Simulation summary

crystal; space group; theory; remark; directionally averaged hole effective mass (harmonic mean) [m_e]
Bi2Sb2S3Se3; Pmc21; r2SCAN+D3(BJ); doubtful; 0.692